DFT results

At the WC level, NaLiAs2Se4 (Cm) (remark: doubtful: it includes the strain energy of another functional's geometry) shows a formation energy per atom of -0.52 eV/atom. At the DFT (PBE) level, Ni (nickel) shows an electronic DOS in a window of about ±0.2 eV centered on the Fermi energy of 1.694 states/eV per atom, an average band velocity magnitude at E_F of 2.795 10⁵ m/s, a spin polarisation near the Fermi level of -79.87 %, a Voigt–Reuss–Hill shear modulus of 93.23 GPa, an isotropic Young's modulus in the Voigt–Reuss–Hill (VRH) scheme of 241.3 GPa and a C11 of 273.1 GPa. As measured, it has a shear modulus of 76 GPa (electroformed), a Young's modulus of 210 GPa (fcc) and a C11 of 250 GPa (298 K). At the DFT (r2SCAN) level, double perovskite Ba2CoMoO6 (pressure: 10 GPa) shows a total magnetic moment per atom of 0.30 Bohr magnetons per atom. At the PBE+U level, orthorhombic InFeTiO4 (Imma, no. 74) shows a lattice parameter a of 5.973 Å, a b of 6.685 Å and a lattice parameter c of 8.823 Å. At the RPBE+D3 level, cubic Li2LaIn (Fm-3m, no. 225) shows a formation energy per atom of -0.42 eV/atom. According to RPBE, Ga3AlN4 (Pm) (-3% biaxial strain in the (001) plane) has an electron effective mass m* of 0.23 m₀. According to DFT (LDA), trigonal ordered ZnS0.5Te0.5 (P3m1, no. 156) has a lowest optical phonon frequency at Γ (imaginary shown as negative) of 47.54 1/cm. At the DFT (r2SCAN) level, tetragonal Li2MnF6 (lithium hexafluoromanganate(IV)) (P42/mnm, no. 136) shows a C44 of 33.48 GPa, a largest local magnetic moment (spin contribution) of 2.440 Bohr magnetons, a VRH Poisson's ratio of 0.263, an isotropic aggregate V_P of 5.542 km/s, an isotropic aggregate V_S of 3.144 km/s and a θ_D^el of 481.6 K. At the DFT (PBEsol) level, monoclinic ordered CuIn0.5Al0.5O2 (P2/m, no. 10) shows a hole effective mass (harmonic mean over directions) of 1.123 m₀. At the DFT (PBEsol) level, 413 MAX phase Ti4AlN3 (-0.8% (0001) biaxial strain) shows a strain component in the direction normal to (0001) of 0.514 %. According to DFT (PBEsol), orthorhombic TiMoAl4 (Amm2, no. 38) has a lattice parameter a of 3.953 Å, a b of 3.847 Å, a lattice parameter c of 12.00 Å, a ρ_calc of 4.583 g/cc, an average nearest-neighbor distance ⟨d_NN⟩ of 2.663 Å and a min. Al–1NN distance of 2.649 Å. At the SevenNet-0 (machine-learned potential) level, cubic LaFeS3 (Pm-3m, no. 221) shows a lowest optical phonon frequency at Γ (imaginary shown as negative) of -73.37 1/cm.